Crystal; System; Functional; Remark; Bader charge on that N atom [e]
N on O's site in amorphous In-Ga-Zn oxide (In:Ga:Zn = 2:2:1); charge 0, with N bonded to Zn at 1.92 Å, In at 2.15 Å, In at 2.27 Å, In at 2.31 Å; r2SCAN; a learned potential made the glass; -1.22